Calculated properties

compound, space group, method, remark, bulk modulus K [GPa]
orthorhombic SrIrNi, "Imma, orthorhombic", SevenNet-0 (machine-learned potential), -, 96
tetragonal Nb3Cr2, "P4/mmm, tetragonal", PET-OMat-S (machine-learned potential), -, 192
rhombohedral Sr2AsCl, "R-3m, rhombohedral", DFT (LDA), -, 39
orthorhombic LaCoH5, "Immm, orthorhombic", PET-OMat-S (machine-learned potential), -, 78
triclinic C14H20MnN2S10, "P-1, triclinic", HSE06+D3(BJ), -, 11
orthorhombic Ru2Rh4CoCu, "C222, orthorhombic", MACE-MPA-0 (machine-learned potential), -, 254
hexagonal CaAu2, "P6/mmm, hexagonal", DFT-r2SCAN, -, 68
tetragonal LuFeSi, "P4/nmm, tetragonal", DFT-PBEsol, -, 117
SrMnSn3, Pm-3m, SevenNet-l3i5 (machine-learned potential), not the ground state, 50
hexagonal VNiGe, "P-6m2, hexagonal", SevenNet-l3i5 (machine-learned potential), -, 214
rhombohedral SrCaS2O8, "R-3, rhombohedral", SevenNet-l3i5 (machine-learned potential), -, 47
rhombohedral PtZr3S6Se2, "R-3m, rhombohedral", MACE-MPA-0+D3(BJ) (machine-learned potential), -, 42